With DFT-r2SCAN, we obtain for interstitial H near the interface of amorphous HfO2 on amorphous In2O3 (4.9 Å into the amorphous In2O3 from interface 1, bonded to 1 O at charge +1, bonded to 1 In at charge -1) (remark: one site in one model; one charge is only metastable; the same calculation in HSE06 missed its lab check) a Fermi level above the amorphous In2O3 VBM at which charge states +1 and -1 have equal formation energy of 3.04 eV.